## V_O near the interface of orthorhombic HfO2 with its (100) face on amorphous SiO2, 1.8 Å inside o-HfO2 from interface #2, site with 3 Hf neighbours
HSE06 hybrid DFT results
remark: one site in one model; a metastable level; not converged with the cell's size; this method missed its lab check; includes rebonding
unrelaxed -1 → -2 transition level above the valence band of orthorhombic HfO2: 5.97 eV
energy gained by relaxing the defect in charge state -2 from the geometry of charge state -1: 0.92 eV
unrelaxed -2 → -1 transition level above the valence band of orthorhombic HfO2: 4.10 eV
energy gained by relaxing the defect in charge state -1 from the geometry of charge state -2: 0.95 eV
ΔQ (-1/-2): 6.7 amu^½ Å